DFT results

NaHS (P21/m) / hybrid DFT (HSE06) (remark: without LO-TO splitting) / top zone-centre optical mode: 2661 1/cm